{"compound": "Au₂AsPO₈", "space_group": "C2, No. 5", "system": "+2.4% uniaxial strain along [010]", "method": "DFT-PBEsol", "lowest optical phonon at the zone centre (negative if imaginary) [cm⁻¹]": 87.76, "mean electronic relative permittivity": 4.130, "long-wavelength refractive index (mean over directions)": 2.032}
{"compound": "ZrSSe", "space_group": "P3m1, No. 156", "method": "rVV10", "lowest optical phonon at the zone centre (negative if imaginary) [cm⁻¹]": 22.69}
{"compound": "CdHg2Be2O5", "space_group": "R3m", "method": "CHGNet 0.3.0 (machine-learned potential)", "lowest optical phonon at the zone centre (negative if imaginary) [cm⁻¹]": -69.11}
{"compound": "Na₂ThP₂", "space_group": "P3̄m1, No. 164", "method": "PET-OMat-S+D3(BJ) (machine-learned potential)", "lowest optical phonon at the zone centre (negative if imaginary) [cm⁻¹]": 129.0}
{"compound": "Y₃Fe₂In", "space_group": "P4/mmm, No. 123", "method": "PET-OMat-S (machine-learned potential)", "lowest optical phonon at the zone centre (negative if imaginary) [cm⁻¹]": 50.69}
{"compound": "MgCdO₂", "space_group": "I4̄2d, No. 122", "system": "at 12 GPa", "method": "DFT-r2SCAN", "lowest optical phonon at the zone centre (negative if imaginary) [cm⁻¹]": 112.6, "mean electronic relative permittivity": 4.020, "long-wavelength refractive index (mean over directions)": 2.005, "birefringence (extraordinary less ordinary index)": 0.016}
{"compound": "CsTl2InBr4", "space_group": "P2/m", "method": "DFT-r2SCAN", "lowest optical phonon at the zone centre (negative if imaginary) [cm⁻¹]": -38.52, "mean electronic relative permittivity": 4.005, "long-wavelength refractive index (mean over directions)": 2.001}
{"compound": "Ca₂PdNiZn", "space_group": "Imm2, No. 44", "method": "DFT-PBEsol", "lowest optical phonon at the zone centre (negative if imaginary) [cm⁻¹]": 102.4}
{"compound": "TiNbVBi", "space_group": "I4/mmm, No. 139", "system": "-0.5% biaxial strain in the (100) plane", "method": "DFT-PBEsol", "lowest optical phonon at the zone centre (negative if imaginary) [cm⁻¹]": 73.51}
{"compound": "ScLu₂AlO₆", "space_group": "C2/m, No. 12", "method": "SG4", "lowest optical phonon at the zone centre (negative if imaginary) [cm⁻¹]": -64.30}
{"compound": "NbRuIrCo", "space_group": "Pmmm", "system": "-1.6% biaxial strain in the (001) plane", "method": "DFT-r2SCAN", "lowest optical phonon at the zone centre (negative if imaginary) [cm⁻¹]": 150.0}
{"compound": "Cs2Cd2SnTe4", "space_group": "C2/m", "system": "-3% uniaxial strain along [100]", "method": "DFT-r2SCAN", "lowest optical phonon at the zone centre (negative if imaginary) [cm⁻¹]": 21.43, "mean electronic relative permittivity": 7.130, "long-wavelength refractive index (mean over directions)": 2.670}
{"compound": "Hf2WSe4Te2", "space_group": "P3m1", "method": "rVV10", "lowest optical phonon at the zone centre (negative if imaginary) [cm⁻¹]": 18.83}
{"compound": "BiTeF", "space_group": "P3m1, No. 156", "system": "+1.6% uniaxial strain along [11-20]", "method": "HSE06+D3", "lowest optical phonon at the zone centre (negative if imaginary) [cm⁻¹]": 68.94}
{"compound": "MgCdSn₂O₆", "space_group": "R3, No. 146", "method": "DFT-r2SCAN", "lowest optical phonon at the zone centre (negative if imaginary) [cm⁻¹]": 108.3, "mean electronic relative permittivity": 4.127, "long-wavelength refractive index (mean over directions)": 2.031, "birefringence (extraordinary less ordinary index)": -0.024}
{"compound": "alpha-AgGaO2", "space_group": "R-3m", "method": "DFT-PBEsol", "lowest optical phonon at the zone centre (negative if imaginary) [cm⁻¹]": 83.86}
{"compound": "RbAgTe", "space_group": "P-6m2", "method": "DFT-PBEsol", "lowest optical phonon at the zone centre (negative if imaginary) [cm⁻¹]": 61.25}
{"compound": "Al5P2Sb3", "space_group": "I-4m2", "method": "DFT-r2SCAN", "lowest optical phonon at the zone centre (negative if imaginary) [cm⁻¹]": 60.63}
{"compound": "Nb₂V₃Al", "space_group": "R3̄m, No. 166", "method": "DFT-PBEsol", "lowest optical phonon at the zone centre (negative if imaginary) [cm⁻¹]": 141.1}
{"compound": "BiInF4", "space_group": "C2/c", "system": "on the lattice of LuInF4", "method": "DFT-HSE06", "lowest optical phonon at the zone centre (negative if imaginary) [cm⁻¹]": -75.59}
{"compound": "K2TeBr4I2", "space_group": "I4/m", "system": "+1.5% biaxial strain in the (001) plane", "method": "DFT-PBEsol", "lowest optical phonon at the zone centre (negative if imaginary) [cm⁻¹]": 16.43, "mean electronic relative permittivity": 4.589, "long-wavelength refractive index (mean over directions)": 2.142, "birefringence (extraordinary less ordinary index)": 0.202}
{"compound": "Sr₃Ga₃Ge₂SbO₁₄", "space_group": "P321, No. 150", "system": "+3% biaxial strain in the (0001) plane", "method": "DFT-r2SCAN", "lowest optical phonon at the zone centre (negative if imaginary) [cm⁻¹]": 37.15, "mean electronic relative permittivity": 3.229, "long-wavelength refractive index (mean over directions)": 1.797, "birefringence (extraordinary less ordinary index)": -0.002}
{"compound": "CdGa₂Se₄", "space_group": "P4̄2m, No. 111", "system": "on the lattice of CdGa2S4", "method": "DFT-r2SCAN", "lowest optical phonon at the zone centre (negative if imaginary) [cm⁻¹]": 50.68, "mean electronic relative permittivity": 6.938, "long-wavelength refractive index (mean over directions)": 2.634, "birefringence (extraordinary less ordinary index)": -0.032, "lab value": "unstrained CdGa2Se4 (I-4): electronic permittivity 6.7 (in the basal plane)"}
{"compound": "Pb₃Sn₂SeTe₄", "space_group": "I4mm, No. 107", "system": "+2.4% uniaxial strain along [100]", "method": "DFT-r2SCAN", "lowest optical phonon at the zone centre (negative if imaginary) [cm⁻¹]": -54.02}
{"compound": "ZnPd₂Cu", "space_group": "Fm3̄m, No. 225", "system": "on the lattice of MgPd2Cu", "method": "DFT-r2SCAN", "lowest optical phonon at the zone centre (negative if imaginary) [cm⁻¹]": 136.6}
{"compound": "KYTe₂", "space_group": "P3̄m1, No. 164", "method": "DFT-PBEsol", "lowest optical phonon at the zone centre (negative if imaginary) [cm⁻¹]": 82.32, "mean electronic relative permittivity": 6.867, "mean lattice thermal conductivity at 300 K [W/(m K)]": 2.597, "lattice thermal conductivity across the c axis at 300 K [W/(m K)]": 3.059, "lattice thermal conductivity along the c axis at 300 K [W/(m K)]": 1.673, "mean lattice thermal conductivity at 300 K with a single isotope of each element [W/(m K)]": 2.634}
{"compound": "Sc2TeS", "space_group": "P63/mmc", "method": "DFT (LDA)", "lowest optical phonon at the zone centre (negative if imaginary) [cm⁻¹]": 88.47}
{"compound": "Mg₂GaSn", "space_group": "I4/mmm, No. 139", "method": "DFT (LDA)", "lowest optical phonon at the zone centre (negative if imaginary) [cm⁻¹]": 94.52}
{"compound": "In₂Al₂N₃As", "space_group": "Cmm2, No. 35", "method": "DFT-r2SCAN", "lowest optical phonon at the zone centre (negative if imaginary) [cm⁻¹]": 90.23}
{"compound": "MgCdSSe", "space_group": "Pmc2₁, No. 26", "method": "DFT-r2SCAN", "lowest optical phonon at the zone centre (negative if imaginary) [cm⁻¹]": 43.03, "mean electronic relative permittivity": 4.811, "long-wavelength refractive index (mean over directions)": 2.193}
{"compound": "Ca₂FeCo₃Si₂P₂", "space_group": "C2, No. 5", "system": "+2.4% biaxial strain in the (001) plane", "method": "PET-MAD-S 1.6 (machine-learned potential)", "lowest optical phonon at the zone centre (negative if imaginary) [cm⁻¹]": 156.7}
{"compound": "Zr3PtGa5", "space_group": "P-62m", "method": "DFT-PBEsol", "lowest optical phonon at the zone centre (negative if imaginary) [cm⁻¹]": 96.30, "resistivity from phonons at 300 K (in the basal plane) [μΩ cm]": 115.6, "resistivity from phonons at 300 K (along c) [μΩ cm]": 79.20, "electron-phonon coupling constant λ": 0.712, "electrons' mean free path at 300 K [nm]": 2.444}